Compound	Space group	Case	Functional	Remark	ΔE_B(P 2p) relative to the perfect crystal [eV]
zinc-blende GaP	F-43m	vacancy of P, charge -3, atom: P with 4 Ga at 2.32 to 2.42 Å, 3.9 Å from the defect	HSE06 ΔSCF on r²SCAN geometries	such values missed their lab check, which had only other elements; metastable, as the same atoms form a lower defect; one k-point can split like atoms by about 0.3 eV	-1.12